Calculated properties

GGA-PBEsol gives the band of the Si-H stretch of SiH3 bonded to Si (3 modes per cell) at the reacting site after the step SiH4(g) → SiH3* + H* (at two bonded surface atoms (bare Si and bare Si)) on Si(110) slab with H atoms on the remaining surface sites (supercell cross-section 1.3 nm²) (remark: the product may have lower forms) a harmonic vibrational frequency (intensity-weighted average) of 2145 1/cm.